DFT results

Q: What does DD-PBE0 on HSE06 geometries give for a platinum–selenium defect pair (Pt_Si–Se_Si) in diamond cubic Si (Fd3̄m) (charge +1, spin 1/2, about C1 symmetry, nucleus: Si with 4 Si at 2.35 to 2.38 Å, 3.85 Å from the atom with the most spin) (remark: sensitive to the k-mesh)?
A: The spin density integrated over the atom's Voronoi cell is 0.037 electrons.

Task: estimate the LAK on r²SCAN geometries result for an O atom (bonded to 3 In; 2.61 Å from the defect) at an O vacancy (charge +2; the missing O was bonded to 2 In and 1 Ga; nearest metals In at 2.3 Å, In at 2.4 Å, Ga at 3.3 Å, In at 3.4 Å and In at 3.6 Å) in a-In-Ga-O (cation ratio In:Ga = 1:1) (remark: such values missed their lab check; a learned potential made the glass).
Answer: NQCC C_Q for ¹⁷O 4.50 MHz

Task: estimate the DFT-r2SCAN result for interstitial Zn at the Al core of the 90° Shockley partial in AlAs (F4̄3m) (Burgers vector 1/6⟨112⟩, line along ⟨110⟩, glide plane (111), core structure: glide set, with the double-period reconstruction, one defect per 16.1 Å of line) (remark: this method missed its lab check in Si; includes the potential of a charged line, which depends on the cell).
Answer: dislocation binding energy of the defect with charge +2, positive if attractive 1.67 eV and dislocation binding energy of the defect with charge +1, positive if attractive 1.31 eV

Task: estimate the DFT-r2SCAN result for an In atom (bonded to 5 O at 2.07 to 2.28 Å) in a-In-Ga-O (cation ratio In:Ga = 1:2) (defect-free, quenched sample 3) (remark: such values missed their lab check, which had only other elements; a learned potential made the glass).
Answer: C_Q(¹¹⁵In) 329 MHz and quadrupole asymmetry parameter η 0.42

Q: What does DD-RSH-CAM give for Er on Sb's site in stibnite Sb2S3 (Pnma) (on the 4c site with 5 S neighbours at a mean 2.70 Å) (remark: a lower state may be missing; the carriers may be the host's own; 4f levels left out)?
A: The ε(+2/0) − E_v is 0.43 eV, the E_c − ε(+2/0) is 1.39 eV, the ε(0/−2) − E_v is 1.46 eV and the E_c − ε(0/−2) is 0.35 eV.

Q: What does r²SCAN+rVV10 give for a vacuum-separated ZrO₂ (010) slab containing 6 cation planes and constructed from the non-centrosymmetric orthorhombic structure (space group Pca2_1) (polar axis c, with 2 × (O added as a peroxide) on each face per 27 Å² cell) (remark: not checked against measurements; the bare film is only metastable)?
A: The oxygen adsorption energy E_ads per adatom in the peroxo configuration, with respect to the clean film and O₂ (exothermic if negative) is 0.078 eV and the change in ionization potential relative to the bare film (from the bulk VBM, averaged over both surfaces) is 1.66 eV.

Task: estimate the DFT-r2SCAN result for an In atom (bonded to 5 O; 3.64 Å from the defect) at an O vacancy holding one H (charge +1; as H on metal; the missing O was bonded to 1 Ga and 3 Zn; nearest metals Zn at 1.8 Å, Zn at 1.8 Å, Zn at 2.7 Å, Zn at 2.9 Å and Ga at 2.9 Å) in amorphous In-Ga-Zn oxide (In:Ga:Zn = 1:3:6) (remark: such values missed their lab check, which had only other elements; a learned potential made the glass; includes a lasting rearrangement of the glass).
Answer: C_Q(¹¹⁵In) 221 MHz and quadrupole asymmetry parameter η 0.75

Q: What does DFT-HSE06 give for interstitial O in the HfO₂/Si(001) interface region (7.1 Å into the amorphous HfO2 from interface 2, the lower (001) face of Si against HfO2, bonded to 2 Hf + 1 O at charge 0, bonded to 3 Hf at charge -2, Fermi level at the VBM of Si, against O2 molecules) (remark: one site in one model; not checked against measurements)?
A: The E_f (q = 0) is 1.20 eV.